DFT results

[HSE] MgAu₃ in I4/mmm, No. 139: elastic stiffness coefficient c13 = 111.5 GPa, elastic stiffness coefficient c33 = 149.5 GPa, elastic stiffness coefficient c44 = 50.20 GPa, VRH Poisson's ratio = 0.379, longitudinal wave velocity of the polycrystalline aggregate = 3.321 km/s, shear sound speed (polycrystalline) = 1.468 km/s
[HSE] VBiCl₆ in R3̄, No. 148, -2% strain applied along the [0001] axis: highest spin moment of any atom = 1.877 Bohr magnetons
[GGA-PBEsol] SnMn₂YSi in I4mm, No. 107: net magnetization = 0.00 μB/atom
[GGA-PBEsol] Co2Au2GaSb in P-6m2: V/N = 15.0 A^3/atom